Computed values

Zr-for-Al substitution at the (10-10) 180° domain wall of wurtzite-structure AlN (inversion domain boundary of zigzag IDB* type, charge state +1, wall area per defect 185 Å²) was studied in r2SCAN+rVV10, where its shortest bond length of Zr at its most favourable position at the domain wall equals 2.03 angstrom, its Zr Bader charge at the energetically favoured wall site equals 2.32 e, its min. Zr bond length (preferred domain) equals 2.04 angstrom and its Bader charge of Zr in its preferred domain equals 2.30 e.